{"compound": "BaMg₂Si₂O₇", "space_group": "C2/c", "system": "at 300 K", "method": "r2SCAN", "lattice contribution to the thermal conductivity parallel to a [W/mK]": 1.3, "lattice thermal conductivity κl in the b direction [W/mK]": 1.9, "LTC along the c-axis [W/mK]": 2.1}
{"compound": "MAX-phase V₂GaC", "method": "r2SCAN", "relative volume increase due to zero-point motion [% of volume]": 0.61, "equilibrium volume at 300 K [Å3/atom]": 11.89, "theoretical density at a temperature of 300 K [g/cc]": 6.41, "bulk modulus without zero-point or thermal effects [GPa]": 188, "bulk modulus B at 0 K [GPa]": 184, "bulk modulus B at 300 K [GPa]": 181, "expt.": "density = 6.39 g/cm³ (theoretical density from lattice parameters)"}